DFT results

Crystal  Symmetry  Case  Theory  Result
SrPbTi2O6  Imm2  under uniaxial strain of +1.5% in the [001] direction  DFT (PBE)  highest Gamma-point phonon wavenumber of the calculated cell 788.4 cm-1; strain energy per atom 0.911 meV/atom; longitudinal stress in uniaxial tension (+) or compression (−) 1.541 GPa
Ti2CuAl  P4/mmm  -  DFT (PBEsol)  heat of formation -0.25 eV atom⁻¹